Simulation summary

PdNiGeSi in Pm, -3% uniaxial strain along [100] by PET-OMat-S (machine-learned potential) -> V/N 14.4 Å^3/atom